{"formula": "ordered HgTe0.5S0.5", "sg": "#122", "case": "temperature: 300, doping: 20", "xc": "scattering in proportion to the density of states in r2SCAN with spin-orbit coupling", "Seebeck coefficient with 10²⁰ holes per cm³ at 300 K, with scattering in proportion to the density of states [μV/K]": 41}